Simulation summary

Q: What does PBEsol give for a neutral Al vacancy (12-fold site) in ZrFe4Al8 [C2/m] (26-atom cell) (remark: doubtful: it relaxed to a cell whose proportions differ from the given one's by over 8%)?
A: The density of states within about 0.4 eV of the Fermi level is 0.629 states/eV per atom, the spin polarisation near the Fermi level is -20.36 %, the net spin moment of the cell is 9.902 μB and the largest spin moment on one atom is 1.420 μB.

Q: What does PBEsol give for a substitutional In impurity at the Ti site (InTi) (site 1 of 2) in HfTi$_2$SiC$_4$ [No. 156] (1 in every 8 substituted) (remark: doubtful: the moment doesn't fit the electron count, so bands are partly filled on this k-mesh)?
A: The calculated widest gap near the Fermi level is 0.964 eV and the calculated gap between filled and empty levels is 0.000 eV.

Task: estimate the WC result for O substituting for F in AgTlGeF6 [P312] (5.56% O).
Answer: net spin moment of the cell 1 μB and largest spin moment on one atom 0.397 μB

Q: What does r²SCAN+SOC give for the (111) Cs$_2$BiF$_6$ surface [No. 225] (thickness t = 5.4 Å) (remark: doubtful: it includes the strain energy of another functional's geometry)?
A: The surface energy is 0.08 J/m2.

Q: What does PBEsol give for the (010) In$_5$PAs$_4$ surface [No. 44] (thickness t = 10.7 Å)?
A: The calculated smallest direct gap is 0.737 eV.

Q: What does rVV10 give for Ga substituting for In in Bi2Te3-type In2Te3 [R-3m] (1 in 14)?
A: The lattice constant a is 4.374 Å, the lattice constant c is 28.93 Å, the mean distance from the doped site to its 6 nearest neighbours is 3.032 Å and the change in volume per atom is -0.764 %.

Task: estimate the MACE-MPA-0 (machine-learned potential) result for a neutral Zn vacancy defect (VZn) (site 1 of 3) in Pd$_4$AuZn$_5$ [No. 123] (vs. pure elements, 40 atoms/cell).
Answer: formation energy 1.46 eV

Q: What does r2SCAN give for the (001) surface of rock-salt AgF [Fm-3m] (9.8 Å film) (remark: doubtful: it includes the strain energy of another functional's geometry)?
A: The surface energy is 0.43 J/m2.

Q: What does HSE06 give for the (100) Na$_2$SrCoO$_4$ surface [No. 82] (thickness t = 5.7 Å)?
A: The surface energy is 0.63 J/m2.

Q: What does r²SCAN+D3(BJ) give for a two-dimensional (2D) nanosheet of Bi$_2$Sb$_4$SeTe$_8$ [No. 8] (1 monolayer) (remark: doubtful)?
A: The ionization potential is 5.19 eV.

Q: What does PBEsol give for the neutral Ru self-interstitial (Ru$_\text{i}$) in Zr$_2$RuGe$_2$ [No. 127] (30-atom supercell)?
A: The density of states within about 0.4 eV of the Fermi level is 0.479 states/eV per atom.

Q: What does vdW-DF3-opt1 give for Au substituting for Cu in Nb3Mo3CuAl [R3] (1 in 4) (remark: doubtful: it includes the strain energy of another functional's geometry)?
A: The substitution energy is -0.61 eV.

Task: estimate the HSE06 result for Pb3Sn2Se2Te3 [R3m].
Answer: calculated smallest direct gap 0.602 eV

Task: estimate the HSE06 result for a substitutional Cl impurity at the S site (ClS) (site 6 of 7) in W$_3$MoS$_7$Se [No. 6] (1 in every 28 substituted) (remark: doubtful: it includes the strain energy of another functional's geometry).
Answer: substitution energy 2.03 eV

Q: What does SevenNet-l3i5 (machine-learned potential) give for Rb$_2$Cu$_2$ZrS$_4$ [No. 12] (remark: without LO-TO splitting)?
A: The highest zone-center phonon is 306 cm-1.

Task: estimate the r²SCAN+D4 result for a substitutional Cl impurity at the O site (ClO) in kusachiite (Bi$_2$CuO$_4$) (1 in every 16 substituted) (remark: not the ground state).
Answer: net spin moment of the cell 3 μB and largest spin moment on one atom 0.570 μB

Q: What does HISS give for a substitutional vanadium impurity at the Ta site in Ta$_3$Sn [No. 223] (1 in every 24 substituted)?
A: The density of states within about 0.4 eV of the Fermi level is 0.713 states/eV per atom.

Q: What does r2SCAN give for CoPd$_2$Ni$_5$ [No. 160]?
A: The density of states within about 0.4 eV of the Fermi level is 1.127 states/eV per atom, the spin polarisation near the Fermi level is -72.42 % and the largest spin moment on one atom is 2.057 μB.

Q: What does PBEsol give for the (100) Rh$_5$Ge$_3$ surface [No. 55] (thickness t = 5.4 Å)?
A: The density of states within about 0.2 eV of the Fermi level is 0.882 states/eV per atom.

Task: estimate the AM05 result for Ge substituting for Al (site 1 of 2) in InYAl2N4 [P3m1] (under +3% of biaxial strain in the (0001) plane (on the ordered crystal's own axes), 1 in 8).
Answer: calculated widest gap near the Fermi level 1.071 eV and calculated gap between filled and empty levels 0.000 eV

Task: estimate the r2SCAN result for a substitutional H impurity at the O site (H$_\text{O}$) (next to 2 Nb and 1 V) in VNbO$_4$ [No. 113] (6.25% H-doped).
Answer: density of states within about 0.4 eV of the Fermi level 0.214 states/eV per atom, spin polarisation near the Fermi level 96.67 %, net spin moment of the cell 9 μB and largest spin moment on one atom 2.015 μB

Task: estimate the MACE-MPA-0 (machine-learned potential) result for the (100) surface of HfAuN [I4/mmm] (7.7 Å film).
Answer: surface energy 1.41 J/m2

Task: estimate the HISS result for the (10$\bar{1}$0) Ti$_{10}$Sn$_7$ surface [No. 162] (thickness t = 14.1 Å).
Answer: density of states within about 0.2 eV of the Fermi level 0.600 states/eV per atom

Q: What does PBEsol give for Al substituting for Pb (site 2 of 2) in Pb3Sn2HgSe6 [P-1] (1 in 9)?
A: The lattice constant a is 4.200 Å, the lattice constant b is 8.425 Å, the lattice constant c is 9.462 Å, the mean distance from the doped site to its 6 nearest neighbours is 2.690 Å and the change in volume per atom is -0.768 %.